Calculated properties

Q: What does r²SCAN give for Cr4Mo3 (I4/mmm)?
A: The net magnetic moment is 0.00 μB per atom.

Q: What does r²SCAN give for Au4Mg (I4/m)?
A: The states at Fermi level with spin-orbit coupling is 0.28 per eV per atom.